DFT results

4H-SiC in P63mc, Al on C's site, on the quasi-cubic site of C, net spin 0 μB at charge +5 and 1 μB at charge +4 / HSE06 hybrid DFT (remark: it has rearranged away from the named sites; an unsure charge correction; such barriers missed their lab check, and real ones can be far lower) / classical barrier for hole capture at charge state +4 (configuration-coordinate diagram) 0.09 eV / Marcus-theory energy barrier to hole capture, initial charge +4 0.09 eV
wurtzite GaN in P63mc, P on N's site next to Sc on Ga's site, net spin 1 μB at charge +1 and 0 μB at charge 0 / r2SCAN meta-GGA (remark: the pair isn't bound at some charges; one charge would lose its carrier to a band; from an extrapolated curve; such barriers missed their lab check, and real ones can be far lower) / classical electron capture barrier at charge +1 from the configuration coordinate diagram 2.27 eV / Marcus-theory energy barrier to hole capture, initial charge 0 0.08 eV